Computed values

transition-state theory on r²SCAN+rVV10 predicts that the reaction F* + MoOCl4 → Cl* + MoOFCl3 on TiN(111), with a full layer of F in the places of the next N (0.93 nm² cell, gas at 10 Pa) (remark: this method missed its lab check on sticking probabilities; a lower path may exist; a structure isn't fully relaxed; an upper limit; includes a rearrangement of the surface; its electronic state is in doubt; other bonds change too; the path was followed in a higher electronic state; the product isn't quite the equation's; the saddle may be that of another motion; with estimated vibrations) has a log10 of the net rate per site in s⁻¹ at 150 °C, ignoring competing reactions of 4.2, a log10 of the net rate per site in s⁻¹ at 250 °C, ignoring competing reactions of 4.2, a log10 of the net rate per site in s⁻¹ at 350 °C, ignoring competing reactions of 4.1 and a log10 of the net rate per site in s⁻¹ at 450 °C, ignoring competing reactions of 4.0.

transition-state theory on HSE06-D3(BJ)//r²SCAN+rVV10 gives the reaction O-H* + Ru(EtCp)2 → O-Ru(EtCp)* + EtCpH (Ru(EtCp)2 = bis(ethylcyclopentadienyl)ruthenium) at a full inhibitor layer of phenol (bound by phenol + OH* → C6H5O* + H2O; 4.1 per nm²), less one molecule per cell, on OH-terminated amorphous SiO2 (4.1 OH nm⁻²) (A = 1.45 nm², P = 10 Pa) (remark: not checked against measurements; from a constrained structure, not a true saddle; one patch of a glass that a learned potential made; the final products' energy is unknown; the slab has a lower form; with estimated vibrations) a log10 of the net rate per site in s⁻¹ at 150 °C, ignoring competing reactions of -69.7, a log10 of the net rate per site in s⁻¹ at 250 °C, ignoring competing reactions of -57.0 and a log10 of the net rate per site in s⁻¹ at 350 °C, ignoring competing reactions of -48.4.

transition-state theory on optB88-vdW//r²SCAN+rVV10 gives the reaction CoCp2 → C10H9Co* + H* (by C-H scission; CoCp2 = bis(cyclopentadienyl)cobalt) at a full inhibitor layer of acetic acid (bound by AcOH → C2H3O2* + ½ H2; 6.8 per nm²), less one molecule per cell, on pristine Co(0001) (A = 1.47 nm², P = 10 Pa) (remark: not checked against measurements; assumes that the H is carried off; its electronic state is in doubt; the inhibitors move aside, over an unknown barrier; with estimated vibrations) a log10 of the net rate per site in s⁻¹ at 150 °C, ignoring competing reactions of -5.7, a log10 of the net rate per site in s⁻¹ at 250 °C, ignoring competing reactions of -4.8 and a log10 of the net rate per site in s⁻¹ at 350 °C, ignoring competing reactions of -4.3.

transition-state theory on r²SCAN+rVV10 predicts that the reaction Si-H* + RuCp2 → Si-Ru(C5H5)* + CpH (RuCp2 = bis(cyclopentadienyl)ruthenium) on silicon (100)-(2×1) surface in which every dimer carries one NH2 group and one hydrogen atom (NH2 always on the same side of the row) (A = 1.18 nm², P = 10 Pa) (remark: this method missed its lab check on sticking probabilities) has a log10 of the net rate per site in s⁻¹ at 150 °C, ignoring competing reactions of -18.5, a log10 of the net rate per site in s⁻¹ at 250 °C, ignoring competing reactions of -14.8, a log10 of the net rate per site in s⁻¹ at 350 °C, ignoring competing reactions of -12.2 and a log10 of the net rate per site in s⁻¹ at 450 °C, ignoring competing reactions of -10.4.

transition-state theory on r²SCAN+rVV10 gives the reaction [C4H9S]* + ZnEt2 → Et* + [C4H9S]ZnEt* (ZnEt2 = diethylzinc) at a full inhibitor layer of butanethiol (bound by BuSH → C4H9S* + ½ H2; 5.9 per nm²), less one molecule per cell, on pristine Mo(110) (A = 1.54 nm², P = 10 Pa) (remark: not checked against measurements; from a constrained structure, not a true saddle; the product can fall back, so it assumes a further step that takes 1 s; the separated products may be too high; the top may be a constrained point on the way into the layer; with estimated vibrations) a log10 of the net rate per site in s⁻¹ at 150 °C, ignoring competing reactions of -7.7, a log10 of the net rate per site in s⁻¹ at 250 °C, ignoring competing reactions of -8.8 and a log10 of the net rate per site in s⁻¹ at 350 °C, ignoring competing reactions of -9.6.

transition-state theory on r²SCAN+rVV10 predicts that the reaction O-H* + HfCp(NMe2)3 → O-Hf(C5H5)(NMe2)2* + HNMe2 (HfCp(NMe2)3 = (cyclopentadienyl)tris(dimethylamido)hafnium) on OH-terminated 4H-SiC(0001) (one OH per surface Si atom) (A = 0.98 nm², P = 10 Pa) (remark: this method missed its lab check on sticking probabilities; a higher saddle may lie on the way; on the hexagonally stacked one of this polytype's two terraces) has a log10 of the net rate per site in s⁻¹ at 150 °C, ignoring competing reactions of 2.7, a log10 of the net rate per site in s⁻¹ at 250 °C, ignoring competing reactions of 1.5, a log10 of the net rate per site in s⁻¹ at 350 °C, ignoring competing reactions of 0.6 and a log10 of the net rate per site in s⁻¹ at 450 °C, ignoring competing reactions of 0.1.

transition-state theory on r²SCAN+rVV10 predicts that the reaction [C4H9S]* + Ru(dmpd)2 → dmpd* + [C4H9S]Ru(dmpd) (Ru(dmpd)2 = bis(2,4-dimethylpentadienyl)ruthenium) at a full inhibitor layer of butanethiol (bound by BuSH → C4H9S* + ½ H2; 6.1 per nm²) on pristine Cu(111) (A = 1.48 nm², P = 10 Pa) (remark: not checked against measurements; a surface atom is drawn up, over an unknown barrier; an inhibitor lifts off the surface, over an unknown barrier; from a constrained structure, not a true saddle; includes a rearrangement of the surface; the final products' energy is unknown; with estimated vibrations) has a log10 of the net rate per site in s⁻¹ at 150 °C, ignoring competing reactions of -47.3, a log10 of the net rate per site in s⁻¹ at 250 °C, ignoring competing reactions of -38.4 and a log10 of the net rate per site in s⁻¹ at 350 °C, ignoring competing reactions of -32.3.

transition-state theory on optB88-vdW//r²SCAN+rVV10 gives the reaction Ru(dmbd)(CO)3 → RuC9H10O3* (in which the surface's O-H bond parts; Ru(dmbd)(CO)3 = tricarbonyl(2,3-dimethylbutadiene)ruthenium) on hydroxylated monoclinic HfO2(-111) surface with 2.3 terminal and 2.3 bridging OH groups per nm² (A = 1.31 nm², P = 10 Pa) (remark: r2SCAN+rVV10 missed its lab check on sticking probabilities; the product can fall back, so it assumes a further step that takes 1 s) a log10 of the net rate per site in s⁻¹ at 150 °C, ignoring competing reactions of -7.2, a log10 of the net rate per site in s⁻¹ at 250 °C, ignoring competing reactions of -8.9, a log10 of the net rate per site in s⁻¹ at 350 °C, ignoring competing reactions of -10.1 and a log10 of the net rate per site in s⁻¹ at 450 °C, ignoring competing reactions of -11.0.

transition-state theory on rev-vdW-DF2//r²SCAN+rVV10 predicts that the reaction Mo(cht)(CO)3 → C10H7MoO3* + H* (by C-H scission; Mo(cht)(CO)3 = tricarbonyl(cycloheptatriene)molybdenum) at a full inhibitor layer of pyridine (bound by pyridine → C5H4N* + ½ H2; 4.7 per nm²) on pristine W(110) (A = 1.48 nm², P = 10 Pa) (remark: not checked against measurements; a product has no bond to the surface, and might desorb; the inhibitors move aside, over an unknown barrier; the reference layer relaxed to a lower form; with estimated vibrations) has a log10 of the net rate per site in s⁻¹ at 150 °C, ignoring competing reactions of -31.6, a log10 of the net rate per site in s⁻¹ at 250 °C, ignoring competing reactions of -26.5 and a log10 of the net rate per site in s⁻¹ at 350 °C, ignoring competing reactions of -23.0.

transition-state theory on r²SCAN+rVV10 gives the reaction Ru(EtCp)2 → C14H17Ru* + H* (by C-H scission; Ru(EtCp)2 = bis(ethylcyclopentadienyl)ruthenium) at a full inhibitor layer of (dimethylamino)trimethylsilane (bound by SiMe3(NMe2) → SiC5H14N* + ½ H2; 2.2 per nm²) on pristine Ru(10-10) (A = 0.92 nm², P = 10 Pa) (remark: not checked against measurements; assumes that the H is carried off; its electronic state is in doubt; r2SCAN+rVV10's magnetism here may be an artefact; with estimated vibrations) a log10 of the net rate per site in s⁻¹ at 150 °C, ignoring competing reactions of 4.2, a log10 of the net rate per site in s⁻¹ at 250 °C, ignoring competing reactions of 3.9 and a log10 of the net rate per site in s⁻¹ at 350 °C, ignoring competing reactions of 3.4.

transition-state theory on rev-vdW-DF2//r²SCAN+rVV10 predicts that the reaction HfCl4 → HfCl3* + Cl* at a full inhibitor layer of aniline (bound by aniline → C6H6N* + ½ H2; 3.4 per nm²) on bare WC(0001), W-terminated (A = 0.88 nm², P = 10 Pa) (remark: not checked against measurements; the inhibitors move aside, over an unknown barrier; the layer has a lower form; with estimated vibrations) has a log10 of the net rate per site in s⁻¹ at 150 °C, ignoring competing reactions of -6.0, a log10 of the net rate per site in s⁻¹ at 250 °C, ignoring competing reactions of -5.0 and a log10 of the net rate per site in s⁻¹ at 350 °C, ignoring competing reactions of -4.3.

transition-state theory on rev-vdW-DF2//r²SCAN+rVV10 gives the reaction AlMe2(OiPr) → C5H12AlO* + H* (by C-H scission; AlMe2(OiPr) = isopropoxodimethylaluminium) on model Ru native oxide: disordered RuO2 overlayer on Ru(0001), 3.8 OH per nm² (A = 1.57 nm², P = 10 Pa) (remark: this method missed its lab check on sticking probabilities; a by-product's leaving isn't counted; a lower, reacted state exists; a structure isn't fully relaxed; its electronic state is in doubt; one patch of a glass that a learned potential made; other bonds change too; the adsorbed molecule has a nearly broken bond; the product can fall back, so it assumes a further step that takes 1 s; the reference surface relaxed to a lower form; with estimated vibrations) a log10 of the net rate per site in s⁻¹ at 150 °C, ignoring competing reactions of -11.0, a log10 of the net rate per site in s⁻¹ at 250 °C, ignoring competing reactions of -6.4, a log10 of the net rate per site in s⁻¹ at 350 °C, ignoring competing reactions of -4.0 and a log10 of the net rate per site in s⁻¹ at 450 °C, ignoring competing reactions of -3.4.

transition-state theory on optB88-vdW//r²SCAN+rVV10 gives the reaction C2H3O2* → CH3* + CO2 at a full inhibitor layer of acetic acid (bound by AcOH → C2H3O2* + ½ H2; 5.2 per nm²) on clean c-TaN(100), distorted (1.54 nm² supercell) (remark: r2SCAN+rVV10 missed its lab check on layers' densities and losses; a higher saddle may lie on the way; a structure isn't fully relaxed; faster ways of decomposing weren't searched; the ideal slab's distortion is peculiar to this cell; with estimated vibrations) a log10 of the net rate per site in s⁻¹ at 150 °C, ignoring competing reactions of -18.0, a log10 of the net rate per site in s⁻¹ at 250 °C, ignoring competing reactions of -12.0, a log10 of the net rate per site in s⁻¹ at 350 °C, ignoring competing reactions of -7.9 and a log10 of the net rate per site in s⁻¹ at 450 °C, ignoring competing reactions of -4.9.

transition-state theory on HSE06-D3(BJ)//r²SCAN+rVV10 predicts that the reaction N-H* + Ru(dmbd)(CO)3 → N-Ru(CO)3(dmbd·H)* (Ru(dmbd)(CO)3 = tricarbonyl(2,3-dimethylbutadiene)ruthenium) on β-Si3N4(0001) (surface groups per nm²: 6.0 Si-H, 6.0 NH) (A = 1.50 nm², P = 10 Pa) (remark: r2SCAN+rVV10 missed its lab check on sticking probabilities; a lower path may exist; with estimated vibrations) has a log10 of the net rate per site in s⁻¹ at 150 °C, ignoring competing reactions of -29.9, a log10 of the net rate per site in s⁻¹ at 250 °C, ignoring competing reactions of -24.3, a log10 of the net rate per site in s⁻¹ at 350 °C, ignoring competing reactions of -20.6 and a log10 of the net rate per site in s⁻¹ at 450 °C, ignoring competing reactions of -17.8.

transition-state theory on r²SCAN+rVV10 predicts that the reaction O-H* + MoO2(acac)2 → O-MoO2(acac)* + Hacac (MoO2(acac)2 = bis(acetylacetonato)dioxomolybdenum) at a full inhibitor layer of acetic acid (bound by AcOH + OH* → C2H3O2* + H2O; 5.4 per nm²), less one molecule per cell, on OH-terminated amorphous Al2O3 (7.2 OH nm⁻²) (A = 1.11 nm², P = 10 Pa) (remark: not checked against measurements; one patch of a glass that a learned potential made; the inhibitors move aside, over an unknown barrier; the reference layer relaxed to a lower form; the slab has a lower form; with estimated vibrations) has a log10 of the net rate per site in s⁻¹ at 150 °C, ignoring competing reactions of -21.0, a log10 of the net rate per site in s⁻¹ at 250 °C, ignoring competing reactions of -17.8 and a log10 of the net rate per site in s⁻¹ at 350 °C, ignoring competing reactions of -15.7.

transition-state theory on rev-vdW-DF2//r²SCAN+rVV10 gives the reaction Ge-H* + MoOCl4 → Ge-Cl* + MoHOCl3 on H/Si0.5Ge0.5(100)-(2×1) (two H per dimer, one on each atom) (A = 1.22 nm², P = 10 Pa) (remark: this method missed its lab check on sticking probabilities; an electron probably moves on adsorption; one random arrangement of the alloy; with estimated vibrations) a log10 of the net rate per site in s⁻¹ at 150 °C, ignoring competing reactions of -0.4, a log10 of the net rate per site in s⁻¹ at 250 °C, ignoring competing reactions of -0.4, a log10 of the net rate per site in s⁻¹ at 350 °C, ignoring competing reactions of -0.4 and a log10 of the net rate per site in s⁻¹ at 450 °C, ignoring competing reactions of -0.4.

transition-state theory on rev-vdW-DF2//r²SCAN+rVV10 gives the reaction O-H* + Ru(cymene)(chd) → O-Ru(chd)(cymene·H)* (Ru(cymene)(chd) = (1,3-cyclohexadiene)(p-cymene)ruthenium) on OH-terminated amorphous Ta2O5 (4.7 OH nm⁻²) (A = 1.27 nm², P = 10 Pa) (remark: this method missed its lab check on sticking probabilities; a lower path may exist; one patch of a glass that a learned potential made; the product can fall back, so it assumes a further step that takes 1 s; the slab has a lower form; with estimated vibrations) a log10 of the net rate per site in s⁻¹ at 150 °C, ignoring competing reactions of -15.6, a log10 of the net rate per site in s⁻¹ at 250 °C, ignoring competing reactions of -15.8, a log10 of the net rate per site in s⁻¹ at 350 °C, ignoring competing reactions of -16.0 and a log10 of the net rate per site in s⁻¹ at 450 °C, ignoring competing reactions of -16.1.

transition-state theory on r²SCAN+rVV10 gives the reaction MoO2Cl2 → MoOCl2* + O* at a full inhibitor layer of butanethiol (bound by BuSH → C4H9S* + H*; 4.4 per nm²), less one molecule per cell, on pristine NiSi(010) in the Pnma setting, where b is the smallest lattice parameter (A = 1.13 nm², P = 10 Pa) (remark: not checked against measurements; from a constrained structure, not a true saddle; the rate leaves out the wait in a deeper state, so may be far too fast; the reference layer relaxed to a lower form; the slab has a lower form; the top may be a constrained point on the way into the layer; with estimated vibrations) a log10 of the net rate per site in s⁻¹ at 250 °C, ignoring competing reactions of 2.0, a log10 of the net rate per site in s⁻¹ at 400 °C, ignoring competing reactions of 1.5 and a log10 of the net rate per site in s⁻¹ at 550 °C, ignoring competing reactions of 1.0.

transition-state theory on rev-vdW-DF2//r²SCAN+rVV10 gives the reaction [C4H9S]* + Ru(tmm)(CO)3 → [C4H9S]Ru(tmm)(CO)2* + CO (Ru(tmm)(CO)3 = tricarbonyl(trimethylenemethane)ruthenium) at a full inhibitor layer of butanethiol (bound by BuSH + OH* → C4H9S* + H2O; 4.1 per nm²), less one molecule per cell, on amorphous MoO3 with 4.1 OH per nm² (a model of molybdenum's native oxide) (1.46 nm² cell, gas at 10 Pa) (remark: not checked against measurements; from a constrained structure, not a true saddle; one patch of a glass that a learned potential made; with estimated vibrations) a log10 of the net rate per site in s⁻¹ at 150 °C, ignoring competing reactions of -16.1, a log10 of the net rate per site in s⁻¹ at 250 °C, ignoring competing reactions of -13.1 and a log10 of the net rate per site in s⁻¹ at 350 °C, ignoring competing reactions of -11.1.

transition-state theory on r²SCAN+rVV10 gives the reaction Hf(NMe2)4 → Hf(NMe2)3* + NMe2* (Hf(NMe2)4 = tetrakis(dimethylamido)hafnium) at a full inhibitor layer of aniline (bound by aniline → C6H6N* + H*; 3.6 per nm²) on clean CoSi2(111) terminated by a Si-Co-Si trilayer (A = 1.10 nm², P = 10 Pa) (remark: not checked against measurements; a surface atom is drawn up, over an unknown barrier; from a constrained structure, not a true saddle; the final products' energy is unknown; with estimated vibrations) a log10 of the net rate per site in s⁻¹ at 150 °C, ignoring competing reactions of -40.6, a log10 of the net rate per site in s⁻¹ at 250 °C, ignoring competing reactions of -34.4 and a log10 of the net rate per site in s⁻¹ at 350 °C, ignoring competing reactions of -30.1.